compound & case & theory & shortest adsorbate-surface H(ads)···Mg(surf) contact (non-bonded) [Å] \\
\hline
SiMe3(NMe2) adsorbed on fluorinated MgO(111), with 13.1 bridging F per nm² & intact molecule, surface coverage 1.09 nm^-2 & r2SCAN+rVV10 & 3.31 \\